First-principles data

* PtTiCa [P4/nmm]: DFT (r2SCAN) interband ε2 at 0.5 eV 35, interband ε2 at 0.75 eV 19, interband ε2 at 1 eV 12, interband ε2 at 1.25 eV 8.9, interband ε2 at 1.5 eV 16, interband ε2 at 2 eV 15
* Sn₄Ag₄La₃ [Immm]: DFT (r2SCAN) interband ε2 at 3 eV 15, interband ε2 at 5 eV 7.4
* RuCoMgGe [F4̄3m]: DFT (r2SCAN) interband ε2 at 0.5 eV 21, interband ε2 at 0.75 eV 27, interband ε2 at 1 eV 20, interband ε2 at 1.25 eV 24, interband ε2 at 1.5 eV 25, interband ε2 at 2 eV 18
* MnB2 [Pmmn]: DFT (r2SCAN) interband ε2 at 0.5 eV 29, interband ε2 at 0.75 eV 25, interband ε2 at 1 eV 19, interband ε2 at 1.25 eV 18, interband ε2 at 1.5 eV 17, interband ε2 at 2 eV 19
* RuCoCaAs₂ [I4̄m2]: DFT (r2SCAN) interband ε2 at 0.5 eV 21, interband ε2 at 0.75 eV 27, interband ε2 at 1 eV 27, interband ε2 at 1.25 eV 21, interband ε2 at 1.5 eV 21, interband ε2 at 2 eV 18
* Ir₂BaP₂ [C2/c]: DFT (r2SCAN) interband ε2 at 0.5 eV 26, interband ε2 at 0.75 eV 23, interband ε2 at 1 eV 16, interband ε2 at 1.25 eV 17, interband ε2 at 1.5 eV 21, interband ε2 at 2 eV 15
* ZnIrLa₂ [P2₁/m]: DFT (r2SCAN) interband ε2 at 3 eV 14, interband ε2 at 5 eV 7.3
* Au₉Ag₂Cu [P4/mmm]: DFT (r2SCAN) interband ε2 at 0.5 eV 57, interband ε2 at 0.75 eV 15, interband ε2 at 1 eV 6.1, interband ε2 at 1.25 eV 3.3, interband ε2 at 1.5 eV 1.9, interband ε2 at 2 eV 2.2
* La7Zn [Fm-3m]: DFT (r2SCAN) interband ε2 at 0.5 eV 152, interband ε2 at 0.75 eV 96, interband ε2 at 1 eV 88, interband ε2 at 1.25 eV 50, interband ε2 at 1.5 eV 35, interband ε2 at 2 eV 21
* PtPdRhNi [I4̄m2]: DFT (r2SCAN) interband ε2 at 3 eV 14, interband ε2 at 5 eV 5.1
* Sn₂Ni₃Y [P6̄2m]: DFT (r2SCAN) interband ε2 at 0.5 eV 94, interband ε2 at 0.75 eV 63, interband ε2 at 1 eV 35, interband ε2 at 1.25 eV 21, interband ε2 at 1.5 eV 18, interband ε2 at 2 eV 14
* HfCo6P4 [P-6m2]: DFT (r2SCAN) interband ε2 at 3 eV 15, interband ε2 at 5 eV 9.8
* MgRuAl11 [C2/m]: DFT (r2SCAN) interband ε2 at 3 eV 18, interband ε2 at 5 eV 4.7
* In3AsS2 [Immm]: DFT (r2SCAN) interband ε2 at 0.5 eV 27, interband ε2 at 0.75 eV 23, interband ε2 at 1 eV 26, interband ε2 at 1.25 eV 13, interband ε2 at 1.5 eV 8.0, interband ε2 at 2 eV 3.8
* AlRuMnW [F4̄3m]: DFT (r2SCAN) interband ε2 at 0.5 eV 1.0, interband ε2 at 0.75 eV 2.1, interband ε2 at 1 eV 2.6, interband ε2 at 1.25 eV 5.9, interband ε2 at 1.5 eV 18, interband ε2 at 2 eV 36
* Rh₂NdB₂C [I4/mmm]: DFT (r2SCAN) interband ε2 at 0.5 eV 26, interband ε2 at 0.75 eV 26, interband ε2 at 1 eV 22, interband ε2 at 1.25 eV 21, interband ε2 at 1.5 eV 18, interband ε2 at 2 eV 17
* Sr4InO5 [I4]: DFT (r2SCAN) interband ε2 at 0.5 eV 0.00, interband ε2 at 0.75 eV 0.00, interband ε2 at 1 eV 0.00, interband ε2 at 1.25 eV 0.00, interband ε2 at 1.5 eV 0.00, interband ε2 at 2 eV 0.00
* MnTi₃ [P4/mmm]: DFT (r2SCAN) interband ε2 at 3 eV 23, interband ε2 at 5 eV 8.6
* AuGeS [Amm2]: DFT (r2SCAN) interband ε2 at 3 eV 9.1, interband ε2 at 5 eV 7.6
* Bi₂AuAgSr₂ [P6̄m2]: r2SCAN+rVV10 interband ε2 at 3 eV 12, interband ε2 at 5 eV 6.3
* VW3Cr2 [P4/mmm]: DFT (r2SCAN) interband ε2 at 0.5 eV 31, interband ε2 at 0.75 eV 40, interband ε2 at 1 eV 48, interband ε2 at 1.25 eV 40, interband ε2 at 1.5 eV 31, interband ε2 at 2 eV 28
* Ga₄Au₃Sr₂Ge [P4̄m2]: DFT (r2SCAN) interband ε2 at 0.5 eV 76, interband ε2 at 0.75 eV 65, interband ε2 at 1 eV 38, interband ε2 at 1.25 eV 34, interband ε2 at 1.5 eV 25, interband ε2 at 2 eV 16
* antimony arsenide [R3m]: r2SCAN+rVV10 interband ε2 at 0.5 eV 59, interband ε2 at 0.75 eV 51, interband ε2 at 1 eV 47, interband ε2 at 1.25 eV 46, interband ε2 at 1.5 eV 44, interband ε2 at 2 eV 37
* Al₂Ga₅Zn [P1̄]: DFT (r2SCAN) interband ε2 at 0.5 eV 213, interband ε2 at 0.75 eV 140, interband ε2 at 1 eV 92, interband ε2 at 1.25 eV 55, interband ε2 at 1.5 eV 38, interband ε2 at 2 eV 15